DFT results

DFT-HSE06 run on Pt5NiGeSi2 in No. 119, (100) surface, 7.8 Å thick film finished: work function = 5.00 eV
PET-OMat-S (machine-learned potential) run on TiW2MoAl12 in No. 25, neutral aluminum vacancy defect (site 1 of 8), 32-atom cell, chemical potentials of the pure elements finished: formation energy = 0.88 eV
DFT-r2SCAN run on NbMo15 in No. 221, neutral niobium-on-molybdenum antisite defect (site 2 of 4), periodic cell with 32 atoms finished: density of states within about 0.4 eV of the Fermi level = 0.528 states/eV per atom
HSE03 run on Ba2SrMg in No. 123, calcium-on-magnesium substitution, sublattice concentration 1/8 finished: density of states within about 0.4 eV of the Fermi level = 1.151 states/eV per atom
DFT-r2SCAN run on TiIrCoAl in No. 216, iron-on-iridium substitution, sublattice concentration 1/8 finished: lattice constant a = 5.965 Å, mean distance from the doped site to its 8 nearest neighbours = 2.524 Å, change in volume per atom = -1.299 %
DFT-HSE06 run on SnSi3CGe3 in No. 25, phosphorus-on-carbon substitution, sublattice concentration 1/4 finished: density of states within about 0.4 eV of the Fermi level = 0.100 states/eV per atom
BLYP run on CaAgBi in Cmc21, neutral Ag vacancy, 24-atom cell, from the pure elements (remark: doubtful: it includes the strain energy of another functional's geometry) finished: formation energy = -0.13 eV
r2SCAN+SOC run on AgAl5 in No. 164, (10-10) surface, 7.4 Å thick film (remark: doubtful) finished: density of states within about 0.2 eV of the Fermi level = 0.340 states/eV per atom
rev-vdW-DF2 run on Ti2Ta4Nb in No. 2, neutral tantalum-on-niobium antisite defect, periodic cell with 35 atoms finished: density of states within about 0.4 eV of the Fermi level = 1.423 states/eV per atom
rMS-RPBEl run on Pt2Al3 in No. 164, (11-20) surface, 8.4 Å thick film finished: work function = 4.72 eV
DFT (LDA) run on HgGeSb2 in No. 122, (110) surface, 9.0 Å thick film (remark: doubtful: it includes the strain energy of another functional's geometry) finished: surface energy = 0.56 J/m2
DFT-PBEsol run on Cu5Se2O in No. 11, phosphorus-on-selenium substitution, sublattice concentration 1/8 finished: density of states within about 0.4 eV of the Fermi level = 0.375 states/eV per atom
EAM (force field) run on Fe3Pt2Ni in P4/mmm, (110) surface, 3.7 Å film finished: surface energy = 2.44 J/m2
N12 run on MoPd5 in P-62m, (10-10) surface, 4.1 Å film finished: work function = 4.60 eV
r2SCAN+SOC run on Sc3Ru2Au in No. 123, neutral gold-on-ruthenium antisite defect, periodic cell with 24 atoms finished: density of states within about 0.4 eV of the Fermi level = 0.416 states/eV per atom
DFT-HSE06 run on SrLaPt2P2 in No. 194, neutral phosphorus-on-platinum antisite defect, 36-atom cell, chemical potentials of the pure elements (remark: doubtful: it includes the strain energy of another functional's geometry) finished: formation energy = 1.69 eV
DFT-HSE06 run on Ti3RhCo4Ir4 in No. 10 (remark: doubtful: the cell isn't fully relaxed) finished: net magnetic moment = 0.70 μB/atom
DFT-r2SCAN run on Pb5SnSe6 in No. 164, neutral lead vacancy defect (site 1 of 3), periodic cell with 36 atoms (remark: doubtful) finished: calculated widest gap near the Fermi level = 0.652 eV
PET-OMat-S (machine-learned potential) run on Hf3Zr2MnGaSb2 in No. 38 (remark: doubtful: the cell and its end members may not have kept one structure) finished: energy of mixing from Hf3Zr3GaSb2 and Hf3Mn3GaSb2 in the P-62m structure = 36.52 meV/atom
HISS run on HgI2Cl in No. 1, selenium-on-iodine substitution (site 3 of 4), sublattice concentration 1/16 (remark: doubtful) finished: calculated widest gap near the Fermi level = 1.838 eV
DFT (LDA) run on RbLiCl2 in No. 63, selenium-on-chlorine substitution (4-fold site), sublattice concentration 1/24 finished: net spin moment of the cell = 1 μB, largest spin moment on one atom = 0.483 μB
DFT-PBEsol run on HfTiPt2Se8 in C2, sheet, 2 layers (remark: doubtful: the k-points may have missed a band edge, or a crossing of bands) finished: electron affinity = 4.78 eV
DFT-HSE06 run on LaYGa2Al2 in No. 164, neutral lanthanum vacancy defect, 24-atom cell, chemical potentials of the pure elements (remark: doubtful: it includes the strain energy of another functional's geometry) finished: formation energy = 4.64 eV
DFT-r2SCAN run on Ba3Au2Ge4 in No. 12 finished: shortest distance between two atoms = 2.496 Å
SevenNet-l3i5 (machine-learned potential) run on AgGaAl5 in P4/mmm, neutral Al interstitial, 28-atom cell, from the pure elements finished: formation energy = 0.40 eV
HSE12s+SOC run on WInO4 in No. 14, (001) surface, 10.6 Å thick film (remark: doubtful: it includes the strain energy of another functional's geometry) finished: surface energy = 0.42 J/m2
DFT-HSE06 run on Mn3Pt2Ni5 in No. 47, (110) surface, 4.2 Å thick film (remark: doubtful: the k-mesh, or the interpolation on it, may be too coarse) finished: work function = 4.36 eV
PBEsol+DMFT run on ZrW2MoN2 in P4mm, (110) surface, 4.3 Å film finished: largest lasting moment of a d shell in the paramagnet = 0.218 μB, largest instantaneous moment of a d shell = 1.822 μB, mass enhancement of the quasiparticles = 1.062
DFT-r2SCAN run on Sc2BiO in P4/nmm, (100) surface, 10.5 Å film finished: density of states within about 0.2 eV of the Fermi level = 0.554 states/eV per atom
DFT-r2SCAN run on Ba2CuZn3Sn4 in No. 21, germanium-on-tin substitution (site 1 of 3), sublattice concentration 1/12 finished: density of states within about 0.4 eV of the Fermi level = 0.318 states/eV per atom
vdW-DF2 run on Sc3Cu in No. 62, (001) surface, 9.0 Å thick film finished: work function = 3.99 eV
r2SCAN+rVV10 run on VGaO2 in No. 166, (11-20) surface, 4.1 Å thick film finished: work function = 3.68 eV